r²SCAN predicts that K_i in amorphous HfO₂ (charge +1, mean over cells' lowest sites) (remark: a learned potential made the glass) has a Bader charge of K of 0.82 e and a total spin moment of the cell of 0.0 μ_B.
r²SCAN gives K diffusion by exchange with a vacancy in elemental silver (Fm3̄m) (on Ag's site, paired with a vacancy of Ag) a QTAIM charge of K in the ground-state configuration of 0.69 e, a local magnetic moment on K in the most stable configuration of 0 μ_B, a defect-induced volume change upon relaxation, lowest-energy state of 10.2 Å³ and a minimum K-Ag distance in the ground state of 2.90 Å.